Compound	Symmetry	Case	Method	Result	observed
orthorhombic strontium zirconium oxide	Imma, no. 74	-	DFT (PBE)	ρ 5.317 g cm⁻³; average nearest-neighbor distance ⟨dNN⟩ 2.191 angstrom; a 5.865 angstrom; unit cell dimension b 8.232 angstrom; unit-cell parameter c 5.870 angstrom; mean bond length between the Zr site and its 6 nearest neighbours 2.110 angstrom	SrZrO3 (Pnma): density 5.48 g/cm³
orthorhombic N5NbTi2Zr2	Immm, no. 71	-	DFT (PBEsol)	maximum first-shell Ti–neighbour separation r_max 2.204 angstrom	-
BaCrMnO4	Pmn21	-	PBE+U	maximum spin magnetic moment on a single atom 3.850 μB	-
trigonal AlAsB2P2	P3m1, no. 156	+2.4% uniaxial deformation along [0001]	PBE+D3	lowest q = 0 optical phonon frequency ν_opt (minus sign if imaginary) 108.2 cm⁻¹	-
cuprous bromide	-	2D sheet	DFT-LDA	conduction band minimum below the vacuum level 3.5 eV	-
monoclinic CN2NbZr2	Cm, no. 8	ordering with Cm symmetry, 56% of pairs unlike	r2SCAN meta-GGA	volume per atom 13 Å³/atom	-
tetragonal LaNi2SiZn	I4mm, no. 107	-	DFT (PBEsol)	E_f -0.5 eV/atom	-
orthorhombic C2Ge2PbSi3	Amm2, no. 38	-	MS2	N(E) within ~0.2 eV of EF 0.226 states/eV per atom	-